Simulation summary

formula & symmetry & system & theory & atomic volume [Å³ per atom] \\
\hline
Cd2Mg2SSe3 & P3m1 & -1% biaxial strain parallel to (11-20) & WC & 26.0 \\